Calculated properties

Si substituting for W at the (103)[010] symmetric tilt grain boundary in C11b WSi2 (one antisite atom per 1.00 nm²) was studied in RPBE (remark: not checked against measurements), where its segregation energy from a substitutional site in bulk WSi2 (negative if bound) (most stable site) equals -1.49 eV.